Calculated properties

| Crystal | Symmetry | Method | Calculated electronic band gap [eV] |
|---|---|---|---|
| GeSi8C | R3m | LDA | 0.00 |